Calculated properties

| compound | symmetry | method | result |
|---|---|---|---|
| BaO4Br2 | Ccce | DFT (r2SCAN) | E_f -0.89 eV per atom |
| Rh3Sn | P6_3/mmc | DFT (r2SCAN) | intrinsic resistivity at 300 K 32.4 μΩ cm |